| crystal | system | method | remark | binding energy to the surface (negative if bound) [eV] |
|---|---|---|---|---|
| SF6 adsorbed on amorphous SiO2 with 4.1 Si-CH3 per nm² | coverage 0.69 per nm², intact | r2SCAN+rVV10 | not checked against measurements; one small patch, and a learned potential made the glass | -0.39 |